Computed values

Q: What does DFT-PBEsol give for Ag substituting for Hf (4-fold site) in Hf3Ge2 in P4/mbm (1 in 18)?
A: The density of states within about 0.4 eV of the Fermi level is 0.571 states/eV per atom.

Q: What does DFT-HSE06 give for substitutional Sc on the Hf site (10-fold site) in Hf3 In4 in P4/mbm (1 in every 12 substituted)?
A: The density of states within about 0.4 eV of the Fermi level is 0.498 states/eV per atom.

Task: estimate the DFT-PBEsol result for substitutional Ni on the Sn site in D019 Ti3Sn in P63/mmc (1 in every 6 substituted).
Answer: density of states within about 0.4 eV of the Fermi level 1.245 states/eV per atom

Task: estimate the r2SCAN+SOC result for Ag1 Ba2 in P-3m1.
Answer: density of states within about 0.4 eV of the Fermi level 1.016 states/eV per atom

Q: What does SCAN give for substitutional Pb on the Ir site in rutile iridium oxide (1 in every 8 substituted)?
A: The density of states within about 0.4 eV of the Fermi level is 0.457 states/eV per atom.

Q: What does HSE12s give for substitutional Sn on the Si site in Ca1 Ga1 La1 Si1 in Amm2 (1 in every 7 substituted)?
A: The density of states within about 0.4 eV of the Fermi level is 0.408 states/eV per atom.

Task: estimate the r2SCAN+D3(BJ)-ATM+SOC result for substitutional Hf on the Ti site in N1 Ti2 Zr1 in Cmmm (1 in every 18 substituted).
Answer: density of states within about 0.4 eV of the Fermi level 0.550 states/eV per atom

Q: What does DFT-r2SCAN give for substitutional In on the Zn site (next to 4 Al and 8 Pt) in Al1 Pt4 Zn3 in C2/m (1 in every 12 substituted) (remark: doubtful)?
A: The density of states within about 0.4 eV of the Fermi level is 0.182 states/eV per atom.